Calculated properties

crystal & symmetry & theory & E_form [eV per atom] \\
\hline
tetragonal Ca-Au-Mg compound Ca2AuMg & P4/mmm & BLYP & -0.5 \\